Calculated properties

DFT-PBEsol run on monoclinic Co2InSb [P21, #4], (100) facet, slab thickness = 4.9 Å finished: work function = 4.4 eV
HSE03 run on Ge2STe [Cm], (010) surface, 6.0 Å film (remark: doubtful: the cells may differ in a second way, such as a distortion that only some of them made, so their differences needn't come from the stated change) finished: theoretical smallest direct gap = 0.940 eV
revPBE+D3 run on monoclinic GaAlN2 [Cm, #8], (010) facet, slab thickness = 6.3 Å finished: ionization energy = 5.7 eV
DFT (LDA) run on tistarite (Ti2O3), (0001) facet, slab thickness = 4.7 Å finished: density of states within about 0.2 eV of the Fermi level = 0.644 states/eV per atom
LAK run on rhombohedral Ge3Si3N8 [R3, #146], neutral point defect Ge(i), 28-atom cell, chemical potentials of the pure elements (remark: doubtful: it includes the strain energy of another functional's geometry) finished: formation energy = 10.0 eV
mBJ run on orthorhombic Sc6Al3InN10 [Amm2, #38] finished: hole mass (harmonic mean over directions) = 0.544 m_e
revPBE run on rhombohedral Al4P2AsSb [R3m, #160], (11-20) facet, slab thickness = 6.1 Å finished: ionization energy = 4.9 eV
DFT-PBE run on tetragonal RhCuAl4 [I422, #97] (remark: doubtful: it includes the strain energy of another functional's geometry) finished: formation energy = -0.4 eV/atom
DFT (LDA) run on cubic NaPtInPb [F-43m, #216], (110) facet, slab thickness = 4.9 Å finished: work function = 3.3 eV
PET-MAD-S 1.6 (machine-learned potential) run on TiWO5 [Pmn21], (100) surface, 3.8 Å film finished: surface energy = 0.5 J/m2
DFT-PBEsol run on cubic Hf4CN3 [Pm-3m, #221] finished: density of states within about 0.4 eV of the Fermi level = 0.260 states/eV per atom
DFT (LDA) run on monoclinic MoSeTe [Cm, #8], 2D sheet, 2-layer slab (remark: doubtful) finished: electron affinity = 4.4 eV